{"formula": "HfZrSi2SeS", "sg": "P4mm", "xc": "PBEsol0", "remark": "doubtful: it includes the strain energy of another functional's geometry", "formation energy referenced to the P4mm phases of HfZrSi2S2 and HfZrSi2Se2 [meV/atom]": 11.70}